Simulation summary

At the r2SCAN level, Hf at the fcc Cu Σ5 (310)[001] symmetric tilt GB (solute swapped for a Cu atom 2.1 Å from the plane of the boundary, one per 0.81 nm² of boundary area) (remark: this method missed its lab check) shows an energy of the segregated solute minus that of the solute on a substitutional site in bulk Cu of -0.37 eV.